Calculated properties

## amorphous HfO2 with 6.7 OH per square nanometre, following O-H* + MoOF4 → O-MoOF3* + HF, reaction MoOF3* + H2 → MoHOF2* + HF, surface cell area 1.19 nm², p = 10 Pa
transition-state theory on rev-vdW-DF2//r2SCAN+rVV10 results
remark: not checked against measurements; an unconfirmed saddle; one patch of a glass that a learned potential made; the precursor's own reaction is doubtful; with estimated vibrations
log10 of the site-normalised net rate (s⁻¹) at 150 °C, parallel reactions not considered: -11.2
log10 of the site-normalised net rate (s⁻¹) at 250 °C, parallel reactions not considered: -8.0
log10 of the site-normalised net rate (s⁻¹) at 350 °C, parallel reactions not considered: -5.9
log10 of the site-normalised net rate (s⁻¹) at 450 °C, parallel reactions not considered: -4.5